Computed values

r2SCAN gives a Ga atom (neighbours O at 1.82, 1.84 and 1.88 Å; H at 1.73 Å; nearest metal Zn at 2.96 Å; 1.7 Å from the defect) at an O vacancy holding one H (charge +1; as H on metal; the missing O was bonded to 2 Ga and 1 Zn; nearest metals Ga at 1.7 Å, Ga at 1.9 Å, Zn at 2.3 Å, Ga at 3.6 Å and In at 3.8 Å) in low-density amorphous structure of InGaZnO4 at 4.75 grams per cubic centimetre (remark: such values missed their lab check; a learned potential made the glass) a NQCC C_Q for Ga-71 of 21.4 MHz and a η (EFG) of 0.37.